Computed values

| crystal | space group | system | method | remark | result |
|---|---|---|---|---|---|
| amorphous phase of In-Ga-Zn-O with 5:1:3 cation stoichiometry | - | O atom (bonded to 1 In and 2 Ga; 3.05 Å from the defect) at an O vacancy (charge 0; the missing O was bonded to 2 In, 1 Ga and 1 Zn; nearest metals In at 1.6 Å, In at 2.0 Å, Zn at 2.5 Å, Ga at 2.8 Å and Zn at 3.6 Å) | HSE06 on r2SCAN geometries | such values missed their lab check; a learned potential made the glass | C_Q(¹⁷O) 5.47 MHz |
| gaseous WSF⁻ | - | triplet, anion of: fluorosulfidotungsten | B2GP-PLYP-D3(BJ)//ωB97X-D3(BJ) | the singlet is spin-contaminated, so the true gap is probably about twice this; a ground state's spin is unsure | singlet–triplet splitting ΔE_ST (singlet minus triplet, no ZPE) 0.29 eV |
| binding of C2H2O4 to [Ge(OH)4] in water to give [Ge(C2O4)(OH)2(H2O)2] | - | ligand, in any protonation state: oxalate | ωB97M-V/SMD//B3LYP-D4 with 12 explicit outer waters | not checked against measurements, and ωB97M-V/SMD's mean absolute error on binding constants is 1.8 log units | logarithm of the equilibrium constant (log_10 K) at 25 °C 4.6; standard Gibbs free energy of reaction at 25 °C -26.4 kJ/mol |
| OsOCl + Cl⁻ channel of DEA to gaseous OsOCl2 | - | - | CCSD(T)//ωB97X-D3(BJ) | not checked against measurements; some of this molecule's thresholds have a large triples correction; includes a large, rough spin-orbit shift | thermochemical onset at 0 K 0.14 eV |
| antiparallel bilayer of ZrS2 on GaSe sliding from AbbA BaC to AbbA CbA stacking | - | sites lettered from the bottom, anions in capitals, strained to a common lattice | rev-vdW-DF2 | not checked against measurements | lattice const. 3.720 Å; change in the electrostatic potential step (top vacuum minus bottom vacuum) -5.8 mV; switchable 2D polarisation (half the magnitude of the change in vertical dipole per unit area) 0.026 pC/m |
| OH-terminated amorphous Al2O3 (7.2 OH nm⁻²) | - | gain peak (mostly the Si-O stretch of O bonded to Al and Si) in the infrared difference spectrum (after less before, reacting groups only, field normal to the surface, 20 cm-1 line width) of the step O-H* + SiMe3(NMe2) → O-SiMe3* + HNMe2, 1.1 nm² cell | r2SCAN+rVV10 | such values missed their lab check in r2SCAN+rVV10; one small patch, and a learned potential made the glass; the product may have lower forms | harmonic normal-mode frequency 1099 cm^-1 |
| H interstitial in amorphous In-Ga-Zn-O (In:Ga:Zn = 1:2:1) | - | 171-atom sample no. 6 | HISS + transition-state theory with r2SCAN prefactors | a learned potential made the glass; the activation energy is too high, to judge by measurements | log10 D (cm²/s) at 100 °C, q = +1 -19.4; log10 D (cm²/s) at 200 °C, q = +1 -15.6; log10 D (cm²/s) at 300 °C, q = +1 -13.1; log10 D (cm²/s) at 400 °C, q = +1 -11.4 |
| amorphous phase of In-Ga-Zn-O with 5:1:6 cation stoichiometry | - | O atom (bonded to 2 In, 1 Ga and 1 Zn; 3.97 Å from the defect) at an O vacancy holding two H (charge 0; as two H on metals; the missing O was bonded to 1 In and 3 Zn; nearest metals Zn at 1.9 Å, Zn at 1.9 Å, In at 2.1 Å, Zn at 2.2 Å and In at 3.6 Å) | r2SCAN | not checked against measurements; a learned potential made the glass; with the core hole its sign may differ | O 1s binding energy shift without final-state effects, relative to the O average in the defect-free film 0.11 eV; O 1s binding energy shift in the initial-state approximation, relative to the same atom without the defect 0.03 eV |
| Ru (0001), bare | - | reaction HfCpCl3 → Hf(C5H5)Cl2* + Cl* (HfCpCl3 = trichloro(cyclopentadienyl)hafnium) at a full inhibitor layer of butanethiol (bound by BuSH → C4H9S* + ½ H2; 5.7 per nm²), less one molecule per cell,, 1.57 nm² cell | rev-vdW-DF2//r2SCAN+rVV10 | not checked against measurements; the inhibitors move aside, over an unknown barrier; the top may be a constrained point on the way into the layer | transition-state energy referenced to the reactants at infinite separation 0.77 eV; change in transition-state energy due to the inhibitor (inhibited − uninhibited, most favorable site on each) 3.15 eV |
| Si3N4 | P63/m | β-Si3N4-type structure, in shear on (01-10) along [0001], other stresses relaxed | r2SCAN | - | ρv² of the slowest elastic wave under 23.1% shear strain 36.4 GPa |
| the Σ83 (119)[1-10] symmetric tilt grain boundary in rock-salt TaC | - | - | r2SCAN | - | largest interstitial void radius, measured to the nearest nucleus 2.27 Å |
| amorphous phase of In-Ga-Zn-O with 1:1:2 cation stoichiometry | - | In atom (bonded to 5 O; 3.80 Å from the defect) at interstitial H (charge -1; as H on metal; nearest metals Zn at 1.7 Å, In at 2.0 Å, Zn at 2.5 Å, Ga at 3.1 Å and Zn at 3.1 Å) | LAK on r2SCAN geometries | such values missed their lab check, which had only other elements; a learned potential made the glass; usually not the lowest form at this charge; the sign means little, as η is near 1 | quadrupole coupling constant C_Q of ¹¹⁵In 182 MHz |
| RuAl | Pm-3m | randomly placed interstitial N atoms, 2.8 per 100 lattice sites | r2SCAN on PBEsol geometries | - | DOS at E_F 0.77 states/(eV atom) |
| gaseous GaMe2(SiH3)⁻ | - | doublet, anion of: dimethyl(silyl)gallium | ωB97X-D3(BJ) | - | ZPVE 2.561 eV |
| pair of neutral F and Ir atoms in vacuum | - | lowest electronic state found, head-on collision, by centre-of-mass energy | scalar-relativistic PBE0 | not checked against measurements | classical turning point at 1000 eV 0.503 Å; classical turning point at 3000 eV 0.3432 Å |
| orthorhombic TaPtTe5 | Cmcm | r2SCAN structure, axes a < b < c | r2SCAN + Boltzmann transport with a constant mean free path | not checked against measurements; without dispersion, so weakly bound layers or chains may lie too far apart | orbital contribution to the transverse MR ratio (3-axis avg., B·λ = 100 T·nm) 2.4 %; orbital contribution to the transverse MR ratio (3-axis avg., B·λ = 1000 T·nm) 60 %; three-axis-averaged longitudinal orbital magnetoresistance at Bλ = 100 T·nm 1.1 %; three-axis-averaged longitudinal orbital magnetoresistance at Bλ = 1000 T·nm 14 % |
| bare (0001)-oriented cobalt surface | - | C atom (in C5O5W; bonded to O and W; one of 3 alike) of reacted W(CO)6 (split into C5O5W (on Co) and CO (on Co)), coverage 1.19 per nm² | r2SCAN+rVV10 | other products may be lower | length of the C–O bond 1.15 Å; length of the C–W bond 2.04 Å; vertical distance above the highest heavy atom of the adsorbate-free surface 3.1 Å |
| the aqueous cleavage of the Si-H bond of Si(GeH3)2(OH)-H (a cluster model of SiGe) by HF | - | 3 further explicit waters, etchant at 1 mol/L, associative path | r2SCAN-D4/SMD//B3LYP-D4 | this method missed its lab check | Gibbs free energy of the reactant complex relative to the separated reactants at 25 °C 12.4 kJ/mol; Gibbs free energy of the first transition state (Si-F bond formation and 2 H transfers) relative to the separated reactants at 25 °C 50.3 kJ/mol; free energy ΔG of the reaction intermediate referenced to infinitely separated reactants (adduct, 25 °C) 47.6 kJ/mol; Gibbs energy change from the separated reactants to transition state 2 (Si–H bond scission accompanied by hydrogen transfer) at 25 °C 51.4 kJ/mol; relative Gibbs energy of the post-reaction complex (25 °C, separated reactants as zero) -72.1 kJ/mol |
| polar o-HfO2 with 25% of the cations replaced by Ce | - | stress-free, one quasi-random Hf24Ce8O64 cell, single domain, axis 1 the long one and 3 along the polarization as counted from fluorite | LDA | not checked against measurements | piezoelectric coefficient d33 -2.6 pm/V; piezoelectric coefficient d31 1.1 pm/V; piezoelectric coefficient d32 -1.1 pm/V; piezoelectric coefficient d15 0.9 pm/V; piezoelectric coefficient d24 10.0 pm/V; piezoelectric strain coefficient d33,f of a laterally clamped film, along c -2.69 pm/V |
| polar orthorhombic (Pca21) ZrO2 with Mg on 9.38% of the cation sites and compensating vacancies on 4.69% of the O sites | - | stress-free, one quasi-random Zr29Mg3O61 cell, single domain, axis 1 the long one and 3 along the polarization as counted from fluorite | PBEsol | not checked against measurements; a more distorted form of the stress-free polar phase is lower | piezoelectric tensor element e31 0.16 C m⁻²; piezoelectric tensor element e32 -0.94 C m⁻²; piezoelectric tensor element e15 0.17 C m⁻²; piezoelectric tensor element e24 0.93 C m⁻² |
| β-gallia | - | point defect C_i, charge +3, spin 1/2, about Cs symmetry, nucleus: O with 1 C at 1.35 Å and 1 Ga at 1.96 Å, 1.35 Å from the atom with the most spin | DD-PBE0 on HSE06 geometries | this charge is never the stable one | a_iso(¹⁷O) -48.6 MHz; ¹⁷O axial hyperfine parameter b with A∥ = a + 2b -11.7 MHz; ¹⁷O quadrupole coupling constant -7.22 MHz; net spin within the atom's Voronoi cell 0.066 electrons |
| a-BN with sp² hybridization | - | one He atom, at one cell's lowest site, centred 3.08 Å from the nearest atom of the undisturbed glass, closest contact He to B 3.08 Å, at rest | r2SCAN+rVV10 | the glass is a bond-switching model | highest harmonic vibrational wavenumber of the guest in the rigid glass 80 cm^-1 |
| a Si dangling bond (backed by two O and one Ge) near the interface of SiO2 on Ge(001) | - | 1.1 Å into the amorphous SiO2 from interface 2, total charge 0, reaction: Si• + HF → Si-F + H | r2SCAN | one path at one site in one model; the released atom ends up bonded, not free; not checked against measurements | formation energy of the initial state from the neutral dangling bond and gas-phase HF -0.36 eV; E_TS relative to neutral DB + HF(g) -0.24 eV; reaction energy from isolated reactants to isolated products -0.56 eV |
| tetragonal molybdenum disilicide(112) slab | I4/mmm | outer planes as cut: Si/Mo/Si/Si at depths of 0.0/0.6/1.3/2.0 Å, axes: 3.2 × 3.2 × 7.9 Å | optB88-vdW//rev-vdW-DF2 | not checked against measurements | surface energy 2.38 J m⁻² |